DFT results

TiHfCN (Pmm2), Bi substituting for Ti (next to 2 C and 4 N), 1 in 8 / HSE06 hybrid DFT / substitution energy 7.46 eV
Sn4Pt2Ir(10-11) slab (R-3m), thickness t = 10.9 Å / HSEsol (remark: doubtful: it includes the strain energy of another functional's geometry) / E_surf 1.08 J/m²
Sc8As3Te4S (R-3m), neutral V_As center, supercell size: 32 atoms / vdW-DF3-opt1 / average DOS within approximately ±0.4 eV of the Fermi level 0.567 states/eV per atom
PtNi3Fe3 (I4mm) / SevenNet-0 (machine-learned potential) / volume per atom 11.6 Å^3/atom
CdSn3Te4 (P4/mmm), Cu substituting for Sn (site 1 of 2), 1 in 12 / HISS / average DOS within approximately ±0.4 eV of the Fermi level 0.194 states/eV per atom
Al2Pt4YMg (R-3m) / DFT (PBEsol) (remark: without LO-TO splitting) / highest optical phonon frequency at Γ 385 1/cm
EuCsS2(11-20) slab (R-3m), thickness t = 8.3 Å / DFT (PBEsol) / net magnetization 1.50 μB per atom
Ga3AlSbAs3 (Amm2) / r2SCAN meta-GGA / ρ 4.963 g/cm3 / mean nearest-neighbor separation 2.482 Å / unit cell dimension a 4.103 Å / length of lattice vector b 8.201 Å / lattice parameter c 11.59 Å / average bond length from Sb to its 4 closest atoms 2.591 Å
Pt9Ti2Zr (P-3m1) / EAM (force field) / Voigt–Reuss–Hill shear modulus 30.14 GPa / VRH Young's modulus 85.82 GPa / maximum zone-centre vibrational frequency of the computational cell 230.9 1/cm / mixing enthalpy with respect to Pm-3m TiPt3 and Pm-3m ZrPt3 -2.601 meV per atom / ν (Hill average) 0.423 / longitudinal sound velocity v_l (polycrystalline) 3.687 km s⁻¹
Ta2Al (I41/amd), (001) surface, 12.9 Å film / r²SCAN+SOC / E_surf 2.25 J/m²
Sc2ZnAl3 (R-3m), Nb substituting for Sc, 1 in 8 / BEEF-vdW / substitution energy 0.57 eV
In3Zr5, (110)-oriented film, approximately 8 Å in thickness, {101}-oriented in the parent tetragonal frame, aluminum in place of the outermost indium / HSE06 hybrid DFT / average DOS within approximately ±0.2 eV of the Fermi level 0.952 states/eV per atom